amorphous In-Ga-Zn oxide (In:Ga:Zn = 2:1:3), O atom (bonded to 3 In and 1 Ga; to 3 In without the defect; 3.70 Å from the defect) at interstitial H (charge -1; as a hydroxyl; nearest metals Zn at 2.5 Å, Zn at 2.5 Å, In at 2.7 Å, Ga at 2.7 Å and Zn at 3.2 Å) by DFT (r2SCAN) (remark: not checked against measurements; a learned potential made the glass; it may ionize in a larger cell; metals trap two of the electrons, and in HSE06 such forms are almost never as stable as charge +1; without the cell's charged background, about 0.2 eV higher per unit of positive charge; with the core hole its sign may differ) → ΔE_B(O 1s, initial state) with respect to the pristine-film O average -0.16 eV, initial-state ΔBE(O 1s) vs. the same atom without the defect -0.12 eV
amorphous indium gallium zinc oxide with an atomic ratio of In:Ga:Zn = 5:1:3, O atom (neighbours Ga at 1.89 Å (which has 5 O), In at 2.11 Å (4 O), In at 2.42 Å (6 O), In at 2.61 Å (6 O); 2.82 Å from the defect) at an O vacancy with one H 2.5 Å away (charge -1; as H on metal; the missing O was bonded to 2 In, 1 Ga and 1 Zn; the metals nearest to the vacant site are In at 1.8 Å, In at 1.9 Å, In at 2.7 Å, In at 3.3 Å and Ga at 3.6 Å) by DFT (r2SCAN) (remark: not checked against measurements; a learned potential made the glass; it may ionize in a larger cell; metals trap two of the electrons, and in HSE06 such forms are almost never as stable as charge +1; without the cell's charged background, about 0.2 eV higher per unit of positive charge; with the core hole its sign may differ) → ΔE_B(O 1s, initial state) with respect to the pristine-film O average -1.01 eV, initial-state ΔBE(O 1s) vs. the same atom without the defect -1.18 eV
amorphous indium gallium zinc oxide with an atomic ratio of In:Ga:Zn = 1:2:1, O atom (bonded to 2 In, 1 Ga and 1 Zn; 3.97 Å from the defect) at an O vacancy with one H 3.9 Å away (charge -1; as H on metal; the missing O was bonded to 1 In and 2 Ga; the metals nearest to the vacant site are In at 1.4 Å, Ga at 1.7 Å, Zn at 2.2 Å, Ga at 2.8 Å and Zn at 3.6 Å) by DFT (r2SCAN) (remark: not checked against measurements; a learned potential made the glass; metals trap two of the electrons, and in HSE06 such forms are almost never as stable as charge +1; without the cell's charged background, about 0.2 eV higher per unit of positive charge; with the core hole its sign may differ) → ΔE_B(O 1s, initial state) with respect to the pristine-film O average 0.23 eV, initial-state ΔBE(O 1s) vs. the same atom without the defect -0.23 eV
amorphous ternary oxide containing indium and gallium in a mole ratio of 2 to 1, O atom (of a hydroxyl; neighbours In at 2.13 Å (which has 6 O), In at 2.16 Å (6 O); H at 0.985 Å; 0.98 Å from the defect) at interstitial H (charge +1; as a hydroxyl; nearest metals In at 2.5 Å, In at 2.6 Å, In at 2.7 Å, In at 2.7 Å and Ga at 3.2 Å) by DFT (r2SCAN) (remark: not checked against measurements; a learned potential made the glass; without the cell's charged background, about 0.2 eV higher per unit of positive charge; with the core hole its sign may differ) → ΔE_B(O 1s, initial state) with respect to the pristine-film O average 0.34 eV, initial-state ΔBE(O 1s) vs. the same atom without the defect 0.55 eV
amorphous ternary oxide containing gallium and zinc in a mole ratio of 1 to 5, O atom (bonded to 2 Ga and 1 Zn; 3.00 Å from the defect) at an O vacancy holding two H (charge +2; as one H on metal and a hydroxyl; the missing O was bonded to 1 Ga and 3 Zn; nearest metals Ga at 1.8 Å, Zn at 1.9 Å, Zn at 2.5 Å, Ga at 3.2 Å and Zn at 3.2 Å) by DFT (r2SCAN) (remark: not checked against measurements; a learned potential made the glass; without the cell's charged background, about 0.2 eV higher per unit of positive charge; with the core hole its sign may differ) → ΔE_B(O 1s, initial state) with respect to the pristine-film O average 0.10 eV, initial-state ΔBE(O 1s) vs. the same atom without the defect 0.00 eV
amorphous indium gallium zinc oxide with an atomic ratio of In:Ga:Zn = 2:3:1, O atom (bonded to 2 In and 1 Ga; 3.38 Å from the defect) at an O vacancy (charge +2; the missing O was bonded to 1 In, 1 Ga and 1 Zn; nearest metals Zn at 2.3 Å, In at 2.4 Å, Ga at 2.6 Å, In at 3.0 Å and In at 3.2 Å) by DFT (r2SCAN) (remark: not checked against measurements; a learned potential made the glass; includes a lasting rearrangement of the glass; without the cell's charged background, about 0.2 eV higher per unit of positive charge; with the core hole its sign may differ) → ΔE_B(O 1s, initial state) with respect to the pristine-film O average 0.02 eV, initial-state ΔBE(O 1s) vs. the same atom without the defect -0.02 eV
amorphous ternary oxide containing indium and zinc in a mole ratio of 2 to 1, O atom (bonded to 2 In and 2 Zn; 3.08 Å from the defect) at an O vacancy holding one H (charge -1; as H on metal; the missing O was bonded to 3 In and 1 Zn; nearest metals In at 1.8 Å, In at 2.3 Å, Zn at 2.7 Å, In at 3.7 Å and In at 3.8 Å) by DFT (r2SCAN) (remark: not checked against measurements; a learned potential made the glass; it may ionize in a larger cell; metals trap two of the electrons, and in HSE06 such forms are almost never as stable as charge +1; without the cell's charged background, about 0.2 eV higher per unit of positive charge; with the core hole its sign may differ) → ΔE_B(O 1s, initial state) with respect to the pristine-film O average -0.35 eV, initial-state ΔBE(O 1s) vs. the same atom without the defect -0.14 eV
amorphous In-Ga oxide (In:Ga = 1:5), O atom (bonded to 3 Ga; 2.95 Å from the defect) at an O vacancy (charge 0; the missing O was bonded to 3 Ga; nearest metals Ga at 1.4 Å, Ga at 1.8 Å, Ga at 2.2 Å, Ga at 3.4 Å and Ga at 3.4 Å) by DFT (r2SCAN) (remark: not checked against measurements; a learned potential made the glass; with the core hole its sign may differ) → ΔE_B(O 1s, initial state) with respect to the pristine-film O average -0.02 eV, initial-state ΔBE(O 1s) vs. the same atom without the defect -0.09 eV
amorphous indium gallium zinc oxide with an atomic ratio of In:Ga:Zn = 1:4:1, O atom (bonded to 1 In and 2 Ga; 3.95 Å from the defect) at interstitial H (charge +1; as a hydroxyl; nearest metals Ga at 2.3 Å, Zn at 2.3 Å, Ga at 2.4 Å, Ga at 2.5 Å and In at 2.8 Å) by DFT (r2SCAN) (remark: not checked against measurements; a learned potential made the glass; without the cell's charged background, about 0.2 eV higher per unit of positive charge; with the core hole its sign may differ) → ΔE_B(O 1s, initial state) with respect to the pristine-film O average 0.42 eV, initial-state ΔBE(O 1s) vs. the same atom without the defect 0.32 eV
am-Ga2O3, O atom (bonded to 3 Ga; 2.87 Å from the defect) at an O vacancy (charge +2; the missing O was bonded to 3 Ga; nearest metals Ga at 1.7 Å, Ga at 2.1 Å, Ga at 2.8 Å, Ga at 3.1 Å and Ga at 3.6 Å) by DFT (r2SCAN) (remark: not checked against measurements; a learned potential made the glass; includes a lasting rearrangement of the glass; without the cell's charged background, about 0.2 eV higher per unit of positive charge; with the core hole its sign may differ) → ΔE_B(O 1s, initial state) with respect to the pristine-film O average 0.63 eV, initial-state ΔBE(O 1s) vs. the same atom without the defect 0.45 eV
amorphous In-Ga-Zn oxide (In:Ga:Zn = 2:1:1), O atom (bonded to 2 In and 1 Ga; 3.85 Å from the defect) at an O vacancy holding one H (charge -1; as H on metal; the missing O was bonded to 1 In, 1 Ga and 1 Zn; nearest metals Zn at 1.5 Å, Ga at 1.8 Å, In at 2.0 Å, Ga at 2.7 Å and Zn at 3.5 Å) by DFT (r2SCAN) (remark: not checked against measurements; a learned potential made the glass; the structure isn't a minimum in HSE06; it may ionize in a larger cell; metals trap two of the electrons, and in HSE06 such forms are almost never as stable as charge +1; without the cell's charged background, about 0.2 eV higher per unit of positive charge; with the core hole its sign may differ) → ΔE_B(O 1s, initial state) with respect to the pristine-film O average -0.31 eV, initial-state ΔBE(O 1s) vs. the same atom without the defect -0.32 eV
a-InGaZnO4 cooled at a rate of 270 × 10¹² K/s, O atom (bonded to 2 Ga; to 2 Ga and 1 Zn without the defect; 2.06 Å from the defect) at interstitial H (charge -1; as a hydroxyl; nearest metals Zn at 2.3 Å, Zn at 2.4 Å, In at 3.0 Å, Ga at 3.0 Å and In at 3.0 Å) by DFT (r2SCAN) (remark: not checked against measurements; a learned potential made the glass; metals trap two of the electrons, and in HSE06 such forms are almost never as stable as charge +1; without the cell's charged background, about 0.2 eV higher per unit of positive charge; with the core hole its sign may differ) → ΔE_B(O 1s, initial state) with respect to the pristine-film O average -0.58 eV, initial-state ΔBE(O 1s) vs. the same atom without the defect -0.66 eV
amorphous ternary oxide containing indium and zinc in a mole ratio of 1 to 1, O atom (bonded to 2 In and 2 Zn; 3.54 Å from the defect) at an O vacancy (charge 0; the missing O was bonded to 1 In and 2 Zn; nearest metals Zn at 1.4 Å, Zn at 1.7 Å, In at 1.9 Å, Zn at 3.4 Å and Zn at 3.5 Å) by DFT (r2SCAN) (remark: not checked against measurements; a learned potential made the glass; with the core hole its sign may differ) → ΔE_B(O 1s, initial state) with respect to the pristine-film O average -0.01 eV, initial-state ΔBE(O 1s) vs. the same atom without the defect -0.07 eV
amorphous indium gallium zinc oxide with an atomic ratio of In:Ga:Zn = 10:1:1, O atom (bonded to 3 In and 1 Zn; 3.16 Å from the defect) at an O vacancy (charge +2; the missing O was bonded to 2 In and 1 Zn; nearest metals In at 2.4 Å, Zn at 2.5 Å, In at 2.6 Å, In at 3.3 Å and In at 3.6 Å) by DFT (r2SCAN) (remark: not checked against measurements; a learned potential made the glass; the structure isn't a minimum in HSE06; includes a lasting rearrangement of the glass; without the cell's charged background, about 0.2 eV higher per unit of positive charge; with the core hole its sign may differ) → ΔE_B(O 1s, initial state) with respect to the pristine-film O average 0.47 eV, initial-state ΔBE(O 1s) vs. the same atom without the defect 0.42 eV
amorphous ternary oxide containing indium and zinc in a mole ratio of 1 to 5, O atom (bonded to 1 In and 2 Zn; 2.54 Å from the defect) at interstitial H (charge -1; as H on metal; nearest metals In at 1.8 Å, Zn at 1.8 Å, Zn at 2.8 Å, Zn at 2.9 Å and Zn at 3.0 Å) by DFT (r2SCAN) (remark: not checked against measurements; a learned potential made the glass; usually not the lowest form at this charge; without the cell's charged background, about 0.2 eV higher per unit of positive charge; with the core hole its sign may differ) → ΔE_B(O 1s, initial state) with respect to the pristine-film O average -0.71 eV, initial-state ΔBE(O 1s) vs. the same atom without the defect -0.29 eV
amorphous indium gallium zinc oxide with an atomic ratio of In:Ga:Zn = 4:1:1, O atom (bonded to 2 In and 1 Ga; to 3 In and 1 Ga without the defect; 3.41 Å from the defect) at an O vacancy (charge +2; the missing O was bonded to 3 In and 2 Zn; nearest metals In at 2.3 Å, Zn at 2.5 Å, In at 2.5 Å, Zn at 2.5 Å and In at 2.6 Å) by DFT (r2SCAN) (remark: not checked against measurements; a learned potential made the glass; includes a lasting rearrangement of the glass; without the cell's charged background, about 0.2 eV higher per unit of positive charge; with the core hole its sign may differ) → ΔE_B(O 1s, initial state) with respect to the pristine-film O average 0.38 eV, initial-state ΔBE(O 1s) vs. the same atom without the defect -0.12 eV
amorphous ternary oxide containing indium and zinc in a mole ratio of 5 to 1, O atom (bonded to 3 In; to 4 In without the defect; 3.40 Å from the defect) at interstitial H (charge -1; as a hydroxyl; nearest metals In at 2.5 Å, In at 2.5 Å, In at 2.6 Å, In at 2.9 Å and In at 2.9 Å) by DFT (r2SCAN) (remark: not checked against measurements; a learned potential made the glass; the structure isn't a minimum in HSE06; it may ionize in a larger cell; metals trap two of the electrons, and in HSE06 such forms are almost never as stable as charge +1; includes a lasting rearrangement of the glass; without the cell's charged background, about 0.2 eV higher per unit of positive charge; with the core hole its sign may differ) → ΔE_B(O 1s, initial state) with respect to the pristine-film O average -1.04 eV, initial-state ΔBE(O 1s) vs. the same atom without the defect -1.14 eV
amorphous ternary oxide containing gallium and zinc in a mole ratio of 1 to 2, O atom (bonded to 4 Zn; 2.69 Å from the defect) at an O vacancy with one H 2.6 Å away (charge -1; as H on metal; the missing O was bonded to 4 Zn; the metals nearest to the vacant site are Zn at 1.5 Å, Zn at 1.6 Å, Zn at 1.8 Å, Zn at 2.1 Å and Zn at 3.5 Å) by DFT (r2SCAN) (remark: not checked against measurements; a learned potential made the glass; metals trap two of the electrons, and in HSE06 such forms are almost never as stable as charge +1; without the cell's charged background, about 0.2 eV higher per unit of positive charge; with the core hole its sign may differ) → ΔE_B(O 1s, initial state) with respect to the pristine-film O average -0.07 eV, initial-state ΔBE(O 1s) vs. the same atom without the defect -0.32 eV
amorphous ternary oxide containing gallium and zinc in a mole ratio of 5 to 1, O atom (bonded to 1 Ga and 2 Zn; to 2 Ga and 1 Zn without the defect; 3.75 Å from the defect) at an O vacancy (charge +2; the missing O was bonded to 2 Ga and 1 Zn; nearest metals Ga at 2.1 Å, Ga at 2.5 Å, Zn at 2.6 Å, Ga at 2.9 Å and Ga at 3.3 Å) by DFT (r2SCAN) (remark: not checked against measurements; a learned potential made the glass; includes a lasting rearrangement of the glass; without the cell's charged background, about 0.2 eV higher per unit of positive charge; with the core hole its sign may differ) → ΔE_B(O 1s, initial state) with respect to the pristine-film O average -0.24 eV, initial-state ΔBE(O 1s) vs. the same atom without the defect -0.30 eV
amorphous ternary oxide containing indium and gallium in a mole ratio of 1 to 2, O atom (bonded to 3 In and 1 Ga; 2.65 Å from the defect) at interstitial H (charge -1; as H on metal; nearest metals In at 1.8 Å, Ga at 2.3 Å, Ga at 2.5 Å, In at 3.0 Å and In at 3.1 Å) by DFT (r2SCAN) (remark: not checked against measurements; a learned potential made the glass; usually not the lowest form at this charge; without the cell's charged background, about 0.2 eV higher per unit of positive charge; with the core hole its sign may differ) → ΔE_B(O 1s, initial state) with respect to the pristine-film O average 0.07 eV, initial-state ΔBE(O 1s) vs. the same atom without the defect -0.51 eV
amorphous indium gallium zinc oxide with an atomic ratio of In:Ga:Zn = 3:2:1, O atom (bonded to 2 In and 1 Ga; 2.87 Å from the defect) at an O vacancy holding two H (charge 0; as two H on metals; the missing O was bonded to 2 In, 1 Ga and 1 Zn; nearest metals Zn at 1.7 Å, Ga at 2.0 Å, In at 2.8 Å, In at 2.8 Å and In at 3.2 Å) by DFT (r2SCAN) (remark: not checked against measurements; a learned potential made the glass; includes a lasting rearrangement of the glass; with the core hole its sign may differ) → ΔE_B(O 1s, initial state) with respect to the pristine-film O average -0.07 eV, initial-state ΔBE(O 1s) vs. the same atom without the defect 0.01 eV
amorphous indium gallium zinc oxide with an atomic ratio of In:Ga:Zn = 3:1:1, O atom (bonded to 1 In and 2 Zn; 3.18 Å from the defect) at an O vacancy holding two H (charge 0; as two H on metals; the missing O was bonded to 2 In and 1 Ga; nearest metals In at 1.8 Å, Ga at 2.0 Å, In at 2.9 Å, Zn at 3.1 Å and In at 3.3 Å) by DFT (r2SCAN) (remark: not checked against measurements; a learned potential made the glass; includes a lasting rearrangement of the glass; with the core hole its sign may differ) → ΔE_B(O 1s, initial state) with respect to the pristine-film O average -0.49 eV, initial-state ΔBE(O 1s) vs. the same atom without the defect 0.12 eV
amorphous indium gallium zinc oxide with an atomic ratio of In:Ga:Zn = 1:3:6, O atom (bonded to 2 In and 2 Zn; 2.61 Å from the defect) at interstitial H (charge -1; as H on metal; nearest metals Zn at 1.6 Å, Zn at 1.8 Å, Ga at 2.5 Å, Zn at 3.1 Å and In at 3.2 Å) by DFT (r2SCAN) (remark: not checked against measurements; a learned potential made the glass; usually not the lowest form at this charge; without the cell's charged background, about 0.2 eV higher per unit of positive charge; with the core hole its sign may differ) → ΔE_B(O 1s, initial state) with respect to the pristine-film O average 0.41 eV, initial-state ΔBE(O 1s) vs. the same atom without the defect -0.03 eV
amorphous ternary oxide containing indium and gallium in a mole ratio of 3 to 1, O atom (bonded to 4 In; 2.34 Å from the defect) at interstitial H (charge -1; as H on metal; nearest metals In at 1.8 Å, In at 1.9 Å, In at 2.9 Å, In at 3.2 Å and In at 3.3 Å) by DFT (r2SCAN) (remark: not checked against measurements; a learned potential made the glass; usually not the lowest form at this charge; without the cell's charged background, about 0.2 eV higher per unit of positive charge; with the core hole its sign may differ) → ΔE_B(O 1s, initial state) with respect to the pristine-film O average -0.50 eV, initial-state ΔBE(O 1s) vs. the same atom without the defect -0.16 eV
amorphous indium gallium zinc oxide with an atomic ratio of In:Ga:Zn = 2:1:2, O atom (bonded to 1 In and 3 Zn; 3.28 Å from the defect) at an O vacancy (charge 0; the missing O was bonded to 1 In, 1 Ga and 1 Zn; nearest metals Ga at 1.7 Å, Zn at 1.8 Å, Zn at 2.6 Å, In at 2.9 Å and Ga at 3.7 Å) by DFT (r2SCAN) (remark: not checked against measurements; a learned potential made the glass; with the core hole its sign may differ) → ΔE_B(O 1s, initial state) with respect to the pristine-film O average 0.29 eV, initial-state ΔBE(O 1s) vs. the same atom without the defect 0.11 eV
amorphous ternary oxide containing gallium and zinc in a mole ratio of 2 to 1, O atom (bonded to 2 Ga and 2 Zn; to 2 Ga and 1 Zn without the defect; 2.92 Å from the defect) at interstitial H (charge +1; as a hydroxyl; nearest metals Ga at 2.3 Å, Zn at 2.6 Å, Zn at 2.6 Å, Ga at 3.0 Å and Zn at 3.3 Å) by DFT (r2SCAN) (remark: not checked against measurements; a learned potential made the glass; without the cell's charged background, about 0.2 eV higher per unit of positive charge; with the core hole its sign may differ) → ΔE_B(O 1s, initial state) with respect to the pristine-film O average 0.32 eV, initial-state ΔBE(O 1s) vs. the same atom without the defect 0.09 eV
amorphous Ga-Zn oxide (Ga:Zn = 1:1), O atom (bonded to 2 Ga and 1 Zn; 3.99 Å from the defect) at an O vacancy (charge +2; the missing O was bonded to 2 Ga and 2 Zn; nearest metals Ga at 1.8 Å, Ga at 2.0 Å, Zn at 2.1 Å, Zn at 2.6 Å and Zn at 3.4 Å) by DFT (r2SCAN) (remark: not checked against measurements; a learned potential made the glass; without the cell's charged background, about 0.2 eV higher per unit of positive charge; with the core hole its sign may differ) → ΔE_B(O 1s, initial state) with respect to the pristine-film O average 0.10 eV, initial-state ΔBE(O 1s) vs. the same atom without the defect -0.09 eV
amorphous indium gallium zinc oxide with an atomic ratio of In:Ga:Zn = 5:1:6, O atom (bonded to 1 In and 3 Zn; 3.60 Å from the defect) at an O vacancy holding two H (charge 0; as one H on metal and a hydroxyl; the missing O was bonded to 2 In and 1 Ga; nearest metals Ga at 1.9 Å, In at 2.3 Å, In at 2.5 Å, Zn at 3.2 Å and Zn at 3.8 Å) by DFT (r2SCAN) (remark: not checked against measurements; a learned potential made the glass; it may ionize in a larger cell; with the core hole its sign may differ) → ΔE_B(O 1s, initial state) with respect to the pristine-film O average 0.34 eV, initial-state ΔBE(O 1s) vs. the same atom without the defect 0.14 eV
amorphous In-Ga-Zn oxide (In:Ga:Zn = 1:1:4), O atom (bonded to 1 In and 3 Zn; 2.82 Å from the defect) at an O vacancy with one H 4.2 Å away (charge -1; as H on metal; the missing O was bonded to 1 In and 3 Zn; the metals nearest to the vacant site are Ga at 1.5 Å, In at 1.8 Å, Zn at 2.5 Å, Zn at 2.6 Å and Zn at 3.3 Å) by DFT (r2SCAN) (remark: not checked against measurements; a learned potential made the glass; metals trap two of the electrons, and in HSE06 such forms are almost never as stable as charge +1; without the cell's charged background, about 0.2 eV higher per unit of positive charge; with the core hole its sign may differ) → ΔE_B(O 1s, initial state) with respect to the pristine-film O average 0.18 eV, initial-state ΔBE(O 1s) vs. the same atom without the defect -0.05 eV
amorphous ternary oxide containing indium and zinc in a mole ratio of 1 to 3, O atom (bonded to 3 In; 2.75 Å from the defect) at interstitial H (charge +1; as a hydroxyl; nearest metals Zn at 2.3 Å, In at 2.5 Å, In at 2.5 Å, In at 2.7 Å and In at 2.8 Å) by DFT (r2SCAN) (remark: not checked against measurements; a learned potential made the glass; without the cell's charged background, about 0.2 eV higher per unit of positive charge; with the core hole its sign may differ) → ΔE_B(O 1s, initial state) with respect to the pristine-film O average -0.20 eV, initial-state ΔBE(O 1s) vs. the same atom without the defect 0.12 eV
amorphous indium gallium zinc oxide with an atomic ratio of In:Ga:Zn = 4:2:3, O atom (bonded to 4 In; 2.92 Å from the defect) at an O vacancy (charge 0; the missing O was bonded to 2 In and 1 Zn; nearest metals In at 1.8 Å, Zn at 2.0 Å, In at 2.1 Å, In at 3.5 Å and Ga at 3.5 Å) by DFT (r2SCAN) (remark: not checked against measurements; a learned potential made the glass; with the core hole its sign may differ) → ΔE_B(O 1s, initial state) with respect to the pristine-film O average 0.41 eV, initial-state ΔBE(O 1s) vs. the same atom without the defect -0.03 eV
amorphous In-Ga-Zn oxide (In:Ga:Zn = 1:3:2), O atom (bonded to 3 Ga; 3.50 Å from the defect) at an O vacancy (charge +2; the missing O was bonded to 1 In, 2 Ga and 1 Zn; nearest metals In at 2.1 Å, Zn at 2.3 Å, Ga at 2.4 Å, Ga at 2.4 Å and In at 2.8 Å) by DFT (r2SCAN) (remark: not checked against measurements; a learned potential made the glass; without the cell's charged background, about 0.2 eV higher per unit of positive charge; with the core hole its sign may differ) → ΔE_B(O 1s, initial state) with respect to the pristine-film O average 0.21 eV, initial-state ΔBE(O 1s) vs. the same atom without the defect 0.56 eV